Calculated properties

Within r2SCAN+SOC, mobile electrons in tetragonal AgO (remark: The undoped crystal's own electrons and holes change the coefficient by 10 μV/K or more up to 10¹⁹ per cm³ at 300 K, up to 10²⁰ at 600 K and up to 10²¹ at 900 K, and the second set's often at heavier doping and lower temperature too. Those values hang on the gap, and on giving electrons and holes the same relaxation time. r2SCAN usually makes a gap too narrow. HSE06 gives these bands a gap of 0.89 eV) is found to have a thermoelectric power (TEP) at 900 K with doping of 1e+18 per cubic centimetre of -16 μV K⁻¹, a thermoelectric power (TEP) at 900 K with doping of 1e+19 per cubic centimetre of -21 μV K⁻¹, a thermoelectric power (TEP) at 900 K with doping of 1e+20 per cubic centimetre of -75 μV K⁻¹ and a thermoelectric power (TEP) at 900 K with doping of 1e+21 per cubic centimetre of -139 μV K⁻¹.
Mobile electrons in MgSc₂O₄ (Fd-3m) was studied in r2SCAN+SOC, where its thermoelectric power (TEP) at 900 K with doping of 1e+18 per cubic centimetre equals -695 μV K⁻¹, its thermoelectric power (TEP) at 900 K with doping of 1e+19 per cubic centimetre equals -497 μV K⁻¹, its thermoelectric power (TEP) at 900 K with doping of 1e+20 per cubic centimetre equals -302 μV K⁻¹ and its thermoelectric power (TEP) at 900 K with doping of 1e+21 per cubic centimetre equals -130 μV K⁻¹.
Within HSE06+SOC, holes in Ba3Si2P4 (C2/c) is found to have a thermoelectric power (TEP) at 900 K with doping of 1e+18 per cubic centimetre of 677 μV K⁻¹, a thermoelectric power (TEP) at 900 K with doping of 1e+19 per cubic centimetre of 502 μV K⁻¹, a thermoelectric power (TEP) at 900 K with doping of 1e+20 per cubic centimetre of 305 μV K⁻¹ and a thermoelectric power (TEP) at 900 K with doping of 1e+21 per cubic centimetre of 117 μV K⁻¹.
Holes in ZnBeSi2N4 (I-4) was studied in r2SCAN+SOC, where its thermoelectric power (TEP) at 900 K with doping of 1e+18 per cubic centimetre equals 889 μV K⁻¹, its thermoelectric power (TEP) at 900 K with doping of 1e+19 per cubic centimetre equals 691 μV K⁻¹, its thermoelectric power (TEP) at 900 K with doping of 1e+20 per cubic centimetre equals 493 μV K⁻¹ and its thermoelectric power (TEP) at 900 K with doping of 1e+21 per cubic centimetre equals 299 μV K⁻¹.
Mobile electrons in C₃H₁₀CaCl₂N₂O₄ (P-1) was studied in r2SCAN+SOC (remark: The electrons are so heavy that they may hop rather than move in bands, which the calculation assumes), where its thermoelectric power (TEP) at 900 K with doping of 1e+18 per cubic centimetre equals -796 μV K⁻¹, its thermoelectric power (TEP) at 900 K with doping of 1e+19 per cubic centimetre equals -598 μV K⁻¹, its thermoelectric power (TEP) at 900 K with doping of 1e+20 per cubic centimetre equals -400 μV K⁻¹ and its thermoelectric power (TEP) at 900 K with doping of 1e+21 per cubic centimetre equals -202 μV K⁻¹.
Electrons in Ba3SrGe2 (Ibam) was studied in r2SCAN+SOC (remark: The undoped crystal's own electrons and holes change the coefficient by 10 μV/K or more up to 10¹⁸ per cm³ at 300 K, up to 10¹⁹ at 600 K and up to 10²⁰ at 900 K, and the second set's often at heavier doping and lower temperature too. Those values hang on the gap, and on giving electrons and holes the same relaxation time. r2SCAN usually makes a gap too narrow. HSE06 gives these bands a gap of 0.24 eV), where its thermoelectric power (TEP) at 900 K with doping of 1e+18 per cubic centimetre equals -21 μV K⁻¹, its thermoelectric power (TEP) at 900 K with doping of 1e+19 per cubic centimetre equals -56 μV K⁻¹, its thermoelectric power (TEP) at 900 K with doping of 1e+20 per cubic centimetre equals -132 μV K⁻¹ and its thermoelectric power (TEP) at 900 K with doping of 1e+21 per cubic centimetre equals -96 μV K⁻¹.
Within r2SCAN+SOC, holes in Na3OCl (Pm-3m) (remark: The holes are so heavy that they may hop rather than move in bands, which the calculation assumes) is found to have a thermoelectric power (TEP) at 900 K with doping of 1e+18 per cubic centimetre of 938 μV K⁻¹, a thermoelectric power (TEP) at 900 K with doping of 1e+19 per cubic centimetre of 740 μV K⁻¹, a thermoelectric power (TEP) at 900 K with doping of 1e+20 per cubic centimetre of 542 μV K⁻¹ and a thermoelectric power (TEP) at 900 K with doping of 1e+21 per cubic centimetre of 343 μV K⁻¹.
Within r2SCAN+SOC, mobile electrons in hexagonal RbZnF₃ (P6₃/mmc) is found to have a thermoelectric power (TEP) at 900 K with doping of 1e+18 per cubic centimetre of -540 μV K⁻¹, a thermoelectric power (TEP) at 900 K with doping of 1e+19 per cubic centimetre of -343 μV K⁻¹ and a thermoelectric power (TEP) at 900 K with doping of 1e+20 per cubic centimetre of -162 μV K⁻¹.
Holes in the valence band of WOCl₄ (I4) was studied in r2SCAN+SOC (remark: The holes are so heavy that they may hop rather than move in bands, which the calculation assumes), where its thermoelectric power (TEP) at 900 K with doping of 1e+18 per cubic centimetre equals 894 μV K⁻¹, its thermoelectric power (TEP) at 900 K with doping of 1e+19 per cubic centimetre equals 696 μV K⁻¹, its thermoelectric power (TEP) at 900 K with doping of 1e+20 per cubic centimetre equals 498 μV K⁻¹ and its thermoelectric power (TEP) at 900 K with doping of 1e+21 per cubic centimetre equals 301 μV K⁻¹.
Within r2SCAN+SOC, holes in the valence band of Li₄Ba₃Sn₈ (C2/m) (remark: The undoped crystal's own electrons and holes change the coefficient by 10 μV/K or more up to 10²⁰ per cm³ at 300 K, up to 10²¹ at 600 K and up to 10²¹ at 900 K, and the second set's often at heavier doping and lower temperature too. Those values, of which some even have their sign reversed, hang on the overlap, and on giving electrons and holes the same relaxation time. r2SCAN can close a real gap. HSE06 gives these bands no gap) is found to have a thermoelectric power (TEP) at 900 K with doping of 1e+18 per cubic centimetre of -41 μV K⁻¹, a thermoelectric power (TEP) at 900 K with doping of 1e+19 per cubic centimetre of -41 μV K⁻¹, a thermoelectric power (TEP) at 900 K with doping of 1e+20 per cubic centimetre of -37 μV K⁻¹ and a thermoelectric power (TEP) at 900 K with doping of 1e+21 per cubic centimetre of 28 μV K⁻¹.
Within HSE06+SOC, mobile electrons in HPC-Bi₂O₃ is found to have a thermoelectric power (TEP) at 900 K with doping of 1e+18 per cubic centimetre of -624 μV K⁻¹, a thermoelectric power (TEP) at 900 K with doping of 1e+19 per cubic centimetre of -427 μV K⁻¹, a thermoelectric power (TEP) at 900 K with doping of 1e+20 per cubic centimetre of -242 μV K⁻¹ and a thermoelectric power (TEP) at 900 K with doping of 1e+21 per cubic centimetre of -95 μV K⁻¹.
Mobile electrons in 2H delafossite CuGaO₂ was studied in HSE06+SOC, where its thermoelectric power (TEP) at 900 K with doping of 1e+18 per cubic centimetre equals -542 μV K⁻¹, its thermoelectric power (TEP) at 900 K with doping of 1e+19 per cubic centimetre equals -345 μV K⁻¹ and its thermoelectric power (TEP) at 900 K with doping of 1e+20 per cubic centimetre equals -165 μV K⁻¹.
Within r2SCAN+SOC, holes in the valence band of MgBe₂P₂ (P-3m1) (remark: The undoped crystal's own electrons and holes change the coefficient by 10 μV/K or more up to 10¹⁸ per cm³ at 900 K, and the second set's often at heavier doping and lower temperature too. Those values hang on the gap, and on giving electrons and holes the same relaxation time. r2SCAN usually makes a gap too narrow. HSE06 gives these bands a gap of 1.26 eV) is found to have a thermoelectric power (TEP) at 900 K with doping of 1e+18 per cubic centimetre of 628 μV K⁻¹, a thermoelectric power (TEP) at 900 K with doping of 1e+19 per cubic centimetre of 457 μV K⁻¹, a thermoelectric power (TEP) at 900 K with doping of 1e+20 per cubic centimetre of 264 μV K⁻¹ and a thermoelectric power (TEP) at 900 K with doping of 1e+21 per cubic centimetre of 108 μV K⁻¹.
Holes in the valence band of Ba₄BiAsO (I4mm) was studied in r2SCAN+SOC (remark: The undoped crystal's own electrons and holes change the coefficient by 10 μV/K or more up to 10¹⁸ per cm³ at 600 K and up to 10¹⁹ at 900 K, and the second set's often at heavier doping and lower temperature too. Those values hang on the gap, and on giving electrons and holes the same relaxation time. r2SCAN usually makes a gap too narrow. HSE06 gives these bands a gap of 0.70 eV), where its thermoelectric power (TEP) at 900 K with doping of 1e+18 per cubic centimetre equals 118 μV K⁻¹, its thermoelectric power (TEP) at 900 K with doping of 1e+19 per cubic centimetre equals 318 μV K⁻¹, its thermoelectric power (TEP) at 900 K with doping of 1e+20 per cubic centimetre equals 162 μV K⁻¹ and its thermoelectric power (TEP) at 900 K with doping of 1e+21 per cubic centimetre equals 71 μV K⁻¹.
Within HSE06+SOC, mobile electrons in Sr₂TaN₃ (Cmc2₁) is found to have a thermoelectric power (TEP) at 900 K with doping of 1e+18 per cubic centimetre of -565 μV K⁻¹, a thermoelectric power (TEP) at 900 K with doping of 1e+19 per cubic centimetre of -368 μV K⁻¹, a thermoelectric power (TEP) at 900 K with doping of 1e+20 per cubic centimetre of -188 μV K⁻¹ and a thermoelectric power (TEP) at 900 K with doping of 1e+21 per cubic centimetre of -100 μV K⁻¹.
Within HSE06+SOC, mobile electrons in CuGa₂AsSe₂ (I-4m2) is found to have a thermoelectric power (TEP) at 900 K with doping of 1e+18 per cubic centimetre of -348 μV K⁻¹, a thermoelectric power (TEP) at 900 K with doping of 1e+19 per cubic centimetre of -175 μV K⁻¹ and a thermoelectric power (TEP) at 900 K with doping of 1e+20 per cubic centimetre of -100 μV K⁻¹.
Mobile electrons in Sr₂Bi₃ (Pnna) was studied in r2SCAN+SOC (remark: The undoped crystal's own electrons and holes change the coefficient by 10 μV/K or more up to 10²¹ per cm³ at 300 K, up to 10²¹ at 600 K and up to 10²¹ at 900 K, and the second set's often at heavier doping and lower temperature too. Those values hang on the overlap, and on giving electrons and holes the same relaxation time. r2SCAN can close a real gap. HSE06 gives these bands no gap), where its thermoelectric power (TEP) at 900 K with doping of 1e+18 per cubic centimetre equals -18 μV K⁻¹, its thermoelectric power (TEP) at 900 K with doping of 1e+19 per cubic centimetre equals -18 μV K⁻¹, its thermoelectric power (TEP) at 900 K with doping of 1e+20 per cubic centimetre equals -18 μV K⁻¹ and its thermoelectric power (TEP) at 900 K with doping of 1e+21 per cubic centimetre equals -11 μV K⁻¹.
Holes in the valence band of SnAs₄Se₇ (P-3m1) was studied in HSE06+SOC, where its thermoelectric power (TEP) at 900 K with doping of 1e+18 per cubic centimetre equals -96 μV K⁻¹, its thermoelectric power (TEP) at 900 K with doping of 1e+19 per cubic centimetre equals 112 μV K⁻¹, its thermoelectric power (TEP) at 900 K with doping of 1e+20 per cubic centimetre equals 243 μV K⁻¹ and its thermoelectric power (TEP) at 900 K with doping of 1e+21 per cubic centimetre equals 102 μV K⁻¹.
Within r2SCAN+SOC, mobile electrons in orthorhombic Ga₂Se₃ is found to have a thermoelectric power (TEP) at 900 K with doping of 1e+18 per cubic centimetre of -464 μV K⁻¹, a thermoelectric power (TEP) at 900 K with doping of 1e+19 per cubic centimetre of -281 μV K⁻¹ and a thermoelectric power (TEP) at 900 K with doping of 1e+20 per cubic centimetre of -166 μV K⁻¹.
Holes in TlSmSe2 (R-3m) was studied in HSE, where its thermoelectric power (TEP) at 900 K with doping of 1e+18 per cubic centimetre equals 476 μV K⁻¹, its thermoelectric power (TEP) at 900 K with doping of 1e+19 per cubic centimetre equals 282 μV K⁻¹ and its thermoelectric power (TEP) at 900 K with doping of 1e+20 per cubic centimetre equals 119 μV K⁻¹.
Within HSE06+SOC, mobile electrons in parakeldyshite (Na₂ZrSi₂O₇) is found to have a thermoelectric power (TEP) at 900 K with doping of 1e+18 per cubic centimetre of -626 μV K⁻¹, a thermoelectric power (TEP) at 900 K with doping of 1e+19 per cubic centimetre of -429 μV K⁻¹, a thermoelectric power (TEP) at 900 K with doping of 1e+20 per cubic centimetre of -239 μV K⁻¹ and a thermoelectric power (TEP) at 900 K with doping of 1e+21 per cubic centimetre of -88 μV K⁻¹.
Mobile electrons in perovskite CaSnO₃ was studied in r2SCAN+SOC, where its thermoelectric power (TEP) at 900 K with doping of 1e+18 per cubic centimetre equals -524 μV K⁻¹, its thermoelectric power (TEP) at 900 K with doping of 1e+19 per cubic centimetre equals -328 μV K⁻¹ and its thermoelectric power (TEP) at 900 K with doping of 1e+20 per cubic centimetre equals -148 μV K⁻¹.
Holes in the valence band of TaMoN (P4/nmm) was studied in HSE06+SOC, where its thermoelectric power (TEP) at 900 K with doping of 1e+18 per cubic centimetre equals 9 μV K⁻¹, its thermoelectric power (TEP) at 900 K with doping of 1e+19 per cubic centimetre equals 9 μV K⁻¹, its thermoelectric power (TEP) at 900 K with doping of 1e+20 per cubic centimetre equals 8 μV K⁻¹ and its thermoelectric power (TEP) at 900 K with doping of 1e+21 per cubic centimetre equals 5 μV K⁻¹.
Holes in the valence band of Pr₂BiN (P4/nmm) was studied in r2SCAN+SOC (remark: The undoped crystal's own electrons and holes change the coefficient by 10 μV/K or more up to 10²⁰ per cm³ at 300 K, up to 10²¹ at 600 K and up to 10²¹ at 900 K, and the second set's often at heavier doping and lower temperature too. Those values, of which some even have their sign reversed, hang on the overlap, and on giving electrons and holes the same relaxation time. r2SCAN can close a real gap. In the DFT code and without spin-orbit coupling, HSE06 gives these bands no gap), where its thermoelectric power (TEP) at 900 K with doping of 1e+18 per cubic centimetre equals -6 μV K⁻¹, its thermoelectric power (TEP) at 900 K with doping of 1e+19 per cubic centimetre equals -5 μV K⁻¹, its thermoelectric power (TEP) at 900 K with doping of 1e+20 per cubic centimetre equals 6 μV K⁻¹ and its thermoelectric power (TEP) at 900 K with doping of 1e+21 per cubic centimetre equals 66 μV K⁻¹.
Mobile electrons in YGaF₆ (Fm-3m) was studied in r2SCAN+SOC, where its thermoelectric power (TEP) at 900 K with doping of 1e+18 per cubic centimetre equals -573 μV K⁻¹, its thermoelectric power (TEP) at 900 K with doping of 1e+19 per cubic centimetre equals -376 μV K⁻¹ and its thermoelectric power (TEP) at 900 K with doping of 1e+20 per cubic centimetre equals -188 μV K⁻¹.
Holes in the valence band of α′-Ga₂S₃ (Cc) was studied in HSE06+SOC, where its thermoelectric power (TEP) at 900 K with doping of 1e+18 per cubic centimetre equals 746 μV K⁻¹, its thermoelectric power (TEP) at 900 K with doping of 1e+19 per cubic centimetre equals 548 μV K⁻¹, its thermoelectric power (TEP) at 900 K with doping of 1e+20 per cubic centimetre equals 350 μV K⁻¹ and its thermoelectric power (TEP) at 900 K with doping of 1e+21 per cubic centimetre equals 160 μV K⁻¹.
Within r2SCAN+SOC, mobile electrons in CuGa₂AsTe₂ (I-4m2) (remark: The undoped crystal's own electrons and holes change the coefficient by 10 μV/K or more up to 10¹⁸ per cm³ at 600 K and up to 10¹⁹ at 900 K, and the second set's often at heavier doping and lower temperature too. Those values hang on the gap, and on giving electrons and holes the same relaxation time. r2SCAN usually makes a gap too narrow. HSE06 gives these bands a gap of 0.77 eV) is found to have a thermoelectric power (TEP) at 900 K with doping of 1e+18 per cubic centimetre of -212 μV K⁻¹, a thermoelectric power (TEP) at 900 K with doping of 1e+19 per cubic centimetre of -306 μV K⁻¹ and a thermoelectric power (TEP) at 900 K with doping of 1e+20 per cubic centimetre of -202 μV K⁻¹.
Within r2SCAN+SOC, holes in the valence band of InGa₂N₃ (Cmc2₁) is found to have a thermoelectric power (TEP) at 900 K with doping of 1e+18 per cubic centimetre of 763 μV K⁻¹, a thermoelectric power (TEP) at 900 K with doping of 1e+19 per cubic centimetre of 566 μV K⁻¹, a thermoelectric power (TEP) at 900 K with doping of 1e+20 per cubic centimetre of 369 μV K⁻¹ and a thermoelectric power (TEP) at 900 K with doping of 1e+21 per cubic centimetre of 181 μV K⁻¹.
Holes in the valence band of ScAlCO (R-3m) was studied in r2SCAN+SOC (remark: The undoped crystal's own electrons and holes change the coefficient by 10 μV/K or more up to 10¹⁸ per cm³ at 600 K and up to 10¹⁹ at 900 K, and the second set's often at heavier doping and lower temperature too. Those values hang on the gap, and on giving electrons and holes the same relaxation time. r2SCAN usually makes a gap too narrow. HSE06 gives these bands a gap of 1.18 eV), where its thermoelectric power (TEP) at 900 K with doping of 1e+18 per cubic centimetre equals 29 μV K⁻¹, its thermoelectric power (TEP) at 900 K with doping of 1e+19 per cubic centimetre equals 292 μV K⁻¹, its thermoelectric power (TEP) at 900 K with doping of 1e+20 per cubic centimetre equals 247 μV K⁻¹ and its thermoelectric power (TEP) at 900 K with doping of 1e+21 per cubic centimetre equals 67 μV K⁻¹.
Within r2SCAN+SOC, holes in the valence band of 4H-CdBr₂ is found to have a thermoelectric power (TEP) at 900 K with doping of 1e+18 per cubic centimetre of 836 μV K⁻¹, a thermoelectric power (TEP) at 900 K with doping of 1e+19 per cubic centimetre of 638 μV K⁻¹, a thermoelectric power (TEP) at 900 K with doping of 1e+20 per cubic centimetre of 440 μV K⁻¹ and a thermoelectric power (TEP) at 900 K with doping of 1e+21 per cubic centimetre of 246 μV K⁻¹.
Electrons in AgAlTeSe (I212121) was studied in HSE06+SOC, where its thermoelectric power (TEP) at 900 K with doping of 1e+18 per cubic centimetre equals -416 μV K⁻¹, its thermoelectric power (TEP) at 900 K with doping of 1e+19 per cubic centimetre equals -226 μV K⁻¹ and its thermoelectric power (TEP) at 900 K with doping of 1e+20 per cubic centimetre equals -85 μV K⁻¹.
Within r2SCAN+SOC, holes in the valence band of Ag₅VO₄F₂ (Amm2) (remark: The undoped crystal's own electrons and holes change the coefficient by 10 μV/K or more up to 10¹⁹ per cm³ at 900 K, and the second set's often at heavier doping and lower temperature too. Those values hang on the gap, and on giving electrons and holes the same relaxation time. r2SCAN usually makes a gap too narrow. HSE06 gives these bands a gap of 1.97 eV) is found to have a thermoelectric power (TEP) at 900 K with doping of 1e+18 per cubic centimetre of 127 μV K⁻¹, a thermoelectric power (TEP) at 900 K with doping of 1e+19 per cubic centimetre of 553 μV K⁻¹, a thermoelectric power (TEP) at 900 K with doping of 1e+20 per cubic centimetre of 378 μV K⁻¹ and a thermoelectric power (TEP) at 900 K with doping of 1e+21 per cubic centimetre of 180 μV K⁻¹.